First-principles data

PBEsol predicts that Mg4Co2NiZn [R-3m] has an elastic constant C13 of 36.70 GPa, an elastic constant C33 of 198.8 GPa, an elastic constant C44 of 27.60 GPa, a largest local magnetic moment (spin contribution) of 0.165 Bohr magnetons, a Poisson's ratio (Voigt–Reuss–Hill average) of 0.370 and a vL (polycrystal) of 5.018 km/s.
WC gives PdAuBi2 [P-3m1] (at 2 GPa) an elastic constant C13 of 77.88 GPa, an elastic constant C33 of 158.7 GPa, an elastic constant C44 of 35.57 GPa, a Poisson's ratio (Voigt–Reuss–Hill average) of 0.393, a vL (polycrystal) of 3.267 km/s and an isotropic aggregate VS of 1.371 km/s.
PBEsol gives V2Fe2PtNi3 [I4mm] an elastic constant C13 of 170.1 GPa, an elastic constant C33 of 356.4 GPa, an elastic constant C44 of 144.9 GPa, a largest local magnetic moment (spin contribution) of 2.531 Bohr magnetons, a Poisson's ratio (Voigt–Reuss–Hill average) of 0.298 and a vL (polycrystal) of 5.914 km/s.
PBEsol gives La3Co7Pd2 [R-3m] an elastic constant C13 of 90.55 GPa, an elastic constant C33 of 169.0 GPa, an elastic constant C44 of 7.66 GPa, a largest local magnetic moment (spin contribution) of 1.219 Bohr magnetons, a Poisson's ratio (Voigt–Reuss–Hill average) of 0.434 and a vL (polycrystal) of 3.991 km/s.
r²SCAN gives GaBP2 [P-4m2] an elastic constant C13 of 69.27 GPa, an elastic constant C33 of 238.6 GPa, an elastic constant C44 of 107.0 GPa, a Poisson's ratio (Voigt–Reuss–Hill average) of 0.196, a Vickers hardness (empirical model) of 13.74 GPa and a vL (polycrystal) of 7.979 km/s.
PBEsol gives TlRhSe2 [R-3m] (constrained to the KRhSe2 lattice) an elastic constant C13 of 42.42 GPa, an elastic constant C33 of 57.01 GPa, an elastic constant C44 of 19.14 GPa, a Poisson's ratio (Voigt–Reuss–Hill average) of 0.333, a vL (polycrystal) of 3.113 km/s and an isotropic aggregate VS of 1.559 km/s.
r²SCAN predicts that Ti2CrIr2NiGa2 [P-4m2] (remark: doubtful) has an elastic constant C13 of 184.0 GPa, an elastic constant C33 of 226.9 GPa, an elastic constant C44 of 125.9 GPa, a largest local magnetic moment (spin contribution) of 2.423 Bohr magnetons, an orbital part of the moment on the most strongly magnetic element of 0.038 Bohr magnetons and a Poisson's ratio (Voigt–Reuss–Hill average) of 0.361.
PBEsol predicts that La2Ni3MnGa4 [P-4m2] has an elastic constant C13 of 91.10 GPa, an elastic constant C33 of 124.8 GPa, an elastic constant C44 of 38.45 GPa, a largest local magnetic moment (spin contribution) of 2.690 Bohr magnetons, a Poisson's ratio (Voigt–Reuss–Hill average) of 0.375 and a vL (polycrystal) of 4.244 km/s.